Computed values

GAM gives V4Pd4AgAu3 (space group No. 5) a magnetization M of 0.0 Bohr magnetons per atom.
DFT-PBEsol gives Co3Pd (space group No. 187) a magnetization M of 1.3 Bohr magnetons per atom.
DFT-PBEsol predicts that Mn2Rh3Sb (space group No. 164) has a magnetization M of 1.6 Bohr magnetons per atom.
PBEsol+SOC predicts that ZrMn2Pd9 (space group No. 123) has a magnetization M of 0.7 Bohr magnetons per atom.